Simulation summary

r²SCAN predicts that an In atom (neighbours O at 2.06, 2.15, 2.19, 2.19, 2.33 and 2.60 Å; nearest metal Ga at 3.02 Å; 4.52 Å from the defect) at an O vacancy (charge +1; the missing O was bonded to 3 In and 1 Ga; nearest metals Ga at 1.8 Å, In at 2.4 Å, In at 2.4 Å, In at 2.5 Å and Ga at 3.6 Å) in amorphous phase of In-Ga-Zn-O with 2:1:2 cation stoichiometry (remark: not checked against measurements; a learned potential made the glass; this method's Ga and In couplings were 30 to 70% too small in two measured radicals; the isotropic part lacks core polarization; this form is never the stable one in HSE06) has a ¹¹⁵In Fermi contact hyperfine coupling of 103 MHz, a ¹¹⁵In A-tensor principal value (smallest by absolute value) of 102 MHz, a ¹¹⁵In hyperfine interaction along the principal axis of second-strongest coupling of 103 MHz and an A_max(¹¹⁵In) (hyperfine principal value of largest magnitude) of 105 MHz. CCSD(T)//PBE0-D3(BJ) gives the gas-phase reaction TaCl2(OH)3 → TaCl2(OH)2 + OH (remark: not checked against measurements) a bond dissociation enthalpy at 298 K of 458.6 kJ/mol. optB88-vdW//r²SCAN+rVV10 predicts that MoCl5 adsorbed on a full inhibitor layer of butanethiol (bound by BuSH → C4H9S* + ½ H2; 5.6 per nm²) on bare TiN(100) (1.78 nm² cell) (remark: not checked against measurements; the adsorbed precursor is ionized, so this holds only at about one per cell; the reference layer relaxed to a lower form) has a molecular adsorption energy (negative if bound) of -1.00 eV. HSE06 on r²SCAN geometries predicts that an In atom (neighbours O at 2.08, 2.11 and 2.15 Å; nearest metal Zn at 2.70 Å; 2.45 Å from the defect) with the most spin in its sphere at an O vacancy holding one H (charge 0; as H on metal; the missing O was bonded to 1 In, 1 Ga and 2 Zn; nearest metals Ga at 1.8 Å, Zn at 2.3 Å, In at 2.5 Å, Zn at 2.5 Å and Ga at 3.4 Å) in amorphous phase of In-Ga-Zn-O with 1:1:2 cation stoichiometry (remark: not checked against measurements; a learned potential made the glass; this method's Ga and In couplings were 30 to 70% too small in two measured radicals; the isotropic part lacks core polarization; this form is never the stable one in HSE06) has a ¹¹⁵In Fermi contact hyperfine coupling of 5658 MHz, a ¹¹⁵In A-tensor principal value (smallest by absolute value) of 5556 MHz, a ¹¹⁵In hyperfine interaction along the principal axis of second-strongest coupling of 5562 MHz and an A_max(¹¹⁵In) (hyperfine principal value of largest magnitude) of 5858 MHz. r²SCAN + SOC + Boltzmann transport with a constant mean free path predicts that hexagonal hafnium rhodium germanide HfRhGe (#189) (r2SCAN structure) (remark: the same calculation in r2SCAN missed its lab check) has an apparent carrier conc. n_Hall at 295 K (from magnitude of avg. RH) of 1.64 ×10²² cm⁻³ and a Hall mobility per nm of mean free path at 295 K of 1.96 cm²/(V s). r²SCAN gives MgO (Fm-3m) (in shear on (001) along [100], other stresses relaxed) a lowest Christoffel eigenvalue ρv² over all propagation directions at 21% shear strain of 21.9 GPa. ωB97M-V/SMD//B3LYP-D4 with 12 explicit outer waters gives the [GaCl6]³⁻ anion in water (octahedral, singlet) a combined IAO charge of all outer-sphere H2O molecules of -0.61 e. r²SCAN predicts that Bi segregated to a substitutional site at the Σ5 (210)[001] STGB in fcc Cu (one Bi atom per 0.14 nm² of boundary, pulled along its normal at 0 K with the lateral lattice held, 30-site bicrystal 3.6 Å across at its narrowest with boundaries 12 Å apart, strain counted from the clean bicrystal's length, tension positive) has a normal stress at 18% strain of 9.8 GPa and a normal stress at 19.5% strain of 10.6 GPa. ωB97X-D3(BJ) predicts that gaseous Ru(cyclo[C(CH(CH2)(CH3))CHCHC(CH3)CHCH])(chd) (chd: 1,3-cyclohexadiene) has a total dipole moment of 2.44 D. B3LYP-D4/C-PCM gives the first transition state in the aqueous cleavage of the Ge-F bond of [GeF5-F]²⁻ by water (helped by HF) (3 further explicit waters, etchant at 1 mol/L, dissociative path; at this point: Ge-F breaks and H transfer) (remark: continuum solvation is poor at so high a charge) a germanium–fluorine separation along the bond to the leaving group of 3.236 Å and an imaginary frequency magnitude of 64 cm⁻¹. r²SCAN gives a Zn atom (bonded to 3 O and 1 H; to 4 O without the defect; 1.70 Å from the defect) at an O vacancy holding two H (charge +2; as one H on metal and a hydroxyl; the missing O was bonded to 1 In and 3 Zn; nearest metals Zn at 1.9 Å, Zn at 1.9 Å, In at 2.4 Å, Zn at 2.5 Å and Zn at 3.0 Å) in amorphous In-Zn oxide (In:Zn = 1:3) (remark: not checked against measurements; a learned potential made the glass; without the cell's charged background, about 0.2 eV higher per unit of positive charge; with the core hole its sign may differ) an initial-state Zn 1s core-level binding energy shift relative to the Zn average in the defect-free film of 1.10 eV and an initial-state Zn 1s core-level binding energy shift relative to the same atom in the defect-free structure of 1.01 eV. transition-state theory on HSE06-D3(BJ)//r²SCAN+rVV10 with a ωB97M-V cluster correction predicts that the etch step (*O)3SiH + HF(g) + HF(g) → (*O)3SiF + HF(g) + H2(g) (HF replacing H, with a second HF as the proton's relay) on α-cristobalite SiO2(101) with 4.9 Si-H per nm² (1.63 nm² cell) (remark: r2SCAN+rVV10 missed its lab check on barriers) has a log10 of the forward rate constant (s⁻¹) at 25 °C, starting from the adsorbed reactant of -13.8, a log10 of the forward rate constant (s⁻¹) at 250 °C, starting from the adsorbed reactant of -3.0 and a log10 of the forward rate constant (s⁻¹) at 600 °C, starting from the adsorbed reactant of 2.7. LAK on r²SCAN geometries predicts that an O atom (neighbours Ga at 1.90 Å (which has 4 O), Zn at 2.03 Å (4 O), Ga at 2.03 Å (5 O), In at 2.19 Å (5 O); 2.37 Å from the defect) at an O vacancy (charge +1; the missing O was bonded to 1 In and 2 Ga; nearest metals Ga at 1.8 Å, In at 2.1 Å, Ga at 2.6 Å, Ga at 3.4 Å and Ga at 3.7 Å) in amorphous phase of In-Ga-Zn-O with 2:3:1 cation stoichiometry (remark: not checked against measurements; a learned potential made the glass; this form is never the stable one in HSE06) has a ¹⁷O isotropic hyperfine coupling constant of -87.0 MHz, a ¹⁷O hyperfine principal value (smallest in magnitude) of -79.0 MHz, a ¹⁷O HFC tensor principal value of intermediate magnitude of -79.0 MHz and a principal value of A(¹⁷O) with the largest magnitude of -102 MHz. HSE gives O_{C} in 4H-SiC (4H polytype, charge +1, spin 1/2, on the hexagonal site of C, about Cs symmetry, nucleus: Si with 3 C at 1.85 Å, with the most spin) (remark: the isotropic part lacks core polarization) an eigenvalue of A(²⁹Si) closest to zero of -266 MHz, a ²⁹Si principal hyperfine coupling constant (intermediate in magnitude) of -267 MHz and a largest-magnitude principal value of the ²⁹Si hyperfine tensor of -453 MHz. GGA-PBEsol gives randomly distributed substitutional Mo on Al sites in cubic intermetallic Mo3Al (#223) (3.1 per 100 lattice sites, or 12% of the Al sites) a typical nearest-neighbour Al–Al separation of 4.24 Å, a typical dNN(Al→Mo) of 2.74 Å and a typical nearest-neighbour Mo–Mo separation of 2.46 Å. HSE06 on r²SCAN geometries predicts that an In atom (bonded to 6 O at 2.11 to 2.40 Å) in a-InGaZnO4 at a low density of 5.53 g/cm³ (defect-free, quenched sample 4) (remark: such values missed their lab check, which had only other elements; a learned potential made the glass) has a ¹¹⁵In nuclear quadrupole coupling constant (C_Q) of 230 MHz.